Simulation summary

When the reaction Si-C + CH3OH → Si-OCH3 + H-C of one molecule with one Si-C bond in hydrogenated amorphous silicon carbonitride (SiCN:H) with 39% H (modelled as Si36N22C28H54) (at one 1.87 Å bond picked as typical, with the attacked Si bonded to 1 N and 3 C, and the leaving C to 2 H and 2 Si at angles of 105°, 113° and 117° to the bond) is calculated with PBE0-D3(BJ) on r2SCAN+rVV10 geometries (remark: not checked against measurements; the glass is a bond-switching model), the energy of the molecule beside the bond before it reacts (relative to the free gas and the empty glass) is -0.50 eV.

We ran rev-vdW-DF2 on r2SCAN+rVV10 geometries on the reaction Si-O + H2 → Si-H + H-O of one molecule with one Si-O bond in methylated silica glass (SiCOH) with three Si atoms for every two methyl groups (simulation cell Si27C18O45H54) (attack at Si bearing 3 O and 1 C, leaving O attached to 2 Si with a bond angle of 140°, at one 1.63 Å bond selected for a low-energy product) (remark: not checked against measurements; the glass is a bond-switching model) and found that its energy of the molecule beside the bond before it reacts (relative to the free gas and the empty glass) is -0.12 eV.